| Formula | Symmetry | Theory | Result |
|---|---|---|---|
| triclinic C₂₆H₈F₂N₄S₄ | P-1 | r2SCAN+rVV10 shifted to the HSE06 gap | 589 nm refractive index 1.53 |
| monoclinic LiCu₂F₄ | P2₁/m | r2SCAN shifted to the HSE06 gap | 589 nm refractive index 1.00 |
| triclinic Li₅Ni₃Mn₂O₁₀ | P-1 | r2SCAN+U shifted to the HSE06 gap | 589 nm refractive index 1.81 |
| monoclinic Re₂OCl₈ | C2/m | r2SCAN+rVV10 shifted to the HSE06 gap | 589 nm refractive index 2.19 |
| Ba2YbCmO6 | Fm-3m | r2SCAN shifted to the HSE06 gap | 589 nm refractive index 1.15 |
| triclinic Li₆Ru₂O₇ | P-1 | r2SCAN shifted to the HSE06 gap | 589 nm refractive index 1.09 |
| triclinic LiAg₂PbF₈ | P1 | r2SCAN shifted to the HSE06 gap | refractive index (589 nm, 14° from c) 1.18; 589 nm refractive index along an indicatrix axis inclined at 33° to b 1.48; n(589 nm) at 22° from the a axis 1.70 |
| monoclinic SrMoSiO₅ | C2/c | r2SCAN+U shifted to the HSE06 gap | 589 nm refractive index 1.53 |
| Cs3AcF7 | Cm | r2SCAN shifted to the HSE06 gap | 589 nm refractive index 1.49 |
| K3PbIrO6 | R-3c | r2SCAN shifted to the HSE06 gap | 589 nm refractive index 3.95 |
| trigonal SrPdPtO₆ | P312 | r2SCAN shifted to the HSE06 gap | 589 nm refractive index 0.79 |
| triclinic C₂₆H₁₀F₂N₄S₂ | P-1 | r2SCAN+rVV10 shifted to the HSE06 gap | 589 nm refractive index 1.41 |
| C28H30N4O2S2 | P-1 | r2SCAN+rVV10 shifted to the HSE06 gap | 589 nm refractive index 1.41 |
| KUCl4 | C2/c | r2SCAN+U shifted to the HSE06 gap | 589 nm refractive index 1.46 |
| BaAgW2O8 | P-1 | r2SCAN shifted to the HSE06 gap | 589 nm refractive index 1.86 |
| triclinic CuRuO(AsO₄) | P-1 | r2SCAN shifted to the HSE06 gap | 589 nm refractive index along an indicatrix axis inclined at 36° to b 2.33; 589 nm refractive index along an indicatrix axis inclined at 55° to b 2.92; refractive index (589 nm, 29° from c) 4.10 |